[RPBE//rev-vdW-DF2] reaction OH* → H* + O* on Ru/Si-terminated CsCl-type RuSi(110) precovered with 10.3 O per nm², 0.97 nm² cell (remark: the surface itself rearranges; the layer rearranges into a lower form than its reference; the layer has a lower arrangement that the search missed; counts from the reactant's rearranged layer; may include a further rebuilding of the surface; the barrier may be too low, as DFT didn't follow the whole path): forward activation barrier from the adsorbed reactant = 1.41 eV
[r²SCAN+rVV10] tetragonal ordered Ga0.5Al0.5Sb (P-4m2, #115), Pd_Al center, an ordered alloy: nearest-neighbour Pd–Sb distance, charge state 0 = 2.58 angstrom, Pd dopant offset from the lattice site at q = 0 = 0.09 angstrom, nearest-neighbour Pd–Sb distance, charge state -1 = 2.58 angstrom, Pd dopant offset from the lattice site at q = -1 = 0.09 angstrom, nearest-neighbour Pd–Sb distance, charge state -2 = 2.57 angstrom, Pd dopant offset from the lattice site at q = -2 = 0.04 angstrom